IrCo₄Pt (112̄0) (P3̄m1), 7.8 Å thick film by DFT-PBEsol -> average nearest-neighbor distance ⟨dNN⟩ 2.395 angstrom, slab thickness between the outermost nuclei 6.697 angstrom, min. internuclear distance 2.299 angstrom
Sr2MgPt4Ga3 (P-4m2) by DFT-PBEsol -> near-Fermi-level density of states (DOS, window half-width ≈ 0.4 eV) 0.435 states/eV per atom